Simulation summary

| crystal | space group | case | theory | heat of formation [eV atom⁻¹] |
|---|---|---|---|---|
| Ga4GeSb2Te | I-42m | - | r2SCAN+rVV10 | -0.21 |
| InZn2AgTe4 | I-42m | - | HSEsol | -0.47 |
| CdAgZr | P63/mmc | - | DFT-r2SCAN | -0.12 |
| sulvanite-type copper niobium selenide | - | - | r2SCAN+rVV10 | -0.58 |
| MnLaSi | P4/nmm | - | DFT-r2SCAN | -0.61 |
| MoHf4Ca23O32 | Cmmm | - | DFT-r2SCAN | -3.26 |
| SrBi2Ta2O9 | I4/mmm | - | DFT-r2SCAN | -2.58 |
| Pt4Ba3Sb4 | Immm | - | r2SCAN+rVV10 | -0.80 |
| BiLaOS2 | P4/nmm | - | optB86b-vdW | -1.88 |
| Ga3Rh4Y | P4/mmm | - | DFT-r2SCAN | -0.73 |
| GeMoO4 | I41md | - | DFT-HSE06 | -1.74 |
| Sn5Te6 | R-3m | - | DFT-HSE06 | -0.24 |
| Ca2BiVO6 | Cmc21 | - | r2SCAN+rVV10 | -2.75 |
| Rb2Ca2S3O12 langbeinite | - | - | DFT-r2SCAN | -2.26 |
| CdMg2Se3 | C2/c | - | r2SCAN+rVV10 | -1.19 |
| V3GaC2 | P63/mmc | - | DFT-PBEsol | -0.60 |
| CdMg5S6 | C2/m | - | DFT-r2SCAN | -1.51 |
| Bi2PtPd | P-3m1 | - | DFT-r2SCAN | -0.29 |
| CrNi2Te3 | P3m1 | - | r2SCAN+rVV10 | -0.24 |
| Ba(C3H2O3N3)2·2H2O | P-1 | - | r2SCAN+rVV10 | -0.97 |
| Nb2NaTe4 | P3m1 | - | optB86b-vdW | -0.52 |
| Ru11Co5 | P4/mmm | - | DFT-r2SCAN | 0.34 |
| InMn7N2 | P4/mmm | - | DFT-r2SCAN | -0.32 |
| orthorhombic RhDyO3 | - | - | DFT-r2SCAN | -2.47 |
| V3TiC4 | Pm-3m | spin polarisation off | DFT-r2SCAN | -0.63 |
| ErAsSe | P4/nmm | - | r2SCAN+rVV10 | -1.66 |
| Mn3As | Cmcm | - | DFT-r2SCAN | -0.28 |
| LaY15Si16 | Cmm2 | - | DFT-r2SCAN | -0.88 |
| TaSe5 | Cmcm | - | r2SCAN+rVV10 | -0.43 |
| Pb5ZrTi4O15 | Cmm2 | - | r2SCAN+rVV10 | -2.63 |
| AuRb3Si4 | Pmmn | - | DFT-r2SCAN | -0.21 |
| Al5Pd2Zr | I4/mmm | - | DFT-r2SCAN | -0.73 |